Simulation summary

* In₂GeS₄ (C2/m, No. 12): r²SCAN + SOC (remark: The undoped crystal's own electrons and holes change the coefficient by 10 μV/K or more up to 10¹⁹ per cm³ at 900 K, and the second set's often at heavier doping and lower temperature too. Those values hang on the gap, and on giving electrons and holes the same relaxation time. r2SCAN usually makes a gap too narrow. HSE06 gives these bands a gap of 1.15 eV) intrinsic charge-carrier density (ni, 600 K) 4.3e+16 per cm³, intrinsic charge-carrier density (ni, 900 K) 1.1e+18 per cm³
* MgAg₂GeTe₄ (I4̄2m, No. 121): HSE06 + SOC intrinsic charge-carrier density (ni, 300 K) 2.1e+13 per cm³, intrinsic charge-carrier density (ni, 600 K) 4e+16 per cm³, intrinsic charge-carrier density (ni, 900 K) 8.5e+17 per cm³
* SrMgSn (Pnma): r²SCAN + SOC (remark: The undoped crystal's own electrons and holes change the coefficient by 10 μV/K or more up to 10¹⁹ per cm³ at 300 K, up to 10²⁰ at 600 K and up to 10²⁰ at 900 K, and the second set's often at heavier doping and lower temperature too. Those values, of which some even have their sign reversed, hang on the overlap, and on giving electrons and holes the same relaxation time. r2SCAN can close a real gap. HSE06 gives these bands no gap) intrinsic charge-carrier density (ni, 300 K) 1.2e+19 per cm³, intrinsic charge-carrier density (ni, 600 K) 4e+19 per cm³, intrinsic charge-carrier density (ni, 900 K) 8.4e+19 per cm³
* hexagonal ZrO: r²SCAN + SOC (remark: The undoped crystal's own electrons and holes change the coefficient by 10 μV/K or more up to 10²⁰ per cm³ at 300 K, up to 10²¹ at 600 K and up to 10²¹ at 900 K, and the second set's often at heavier doping and lower temperature too. Those values hang on the overlap, and on giving electrons and holes the same relaxation time. r2SCAN can close a real gap. HSE06 gives these bands no gap) intrinsic charge-carrier density (ni, 300 K) 7.9e+19 per cm³, intrinsic charge-carrier density (ni, 600 K) 9.6e+19 per cm³, intrinsic charge-carrier density (ni, 900 K) 1.3e+20 per cm³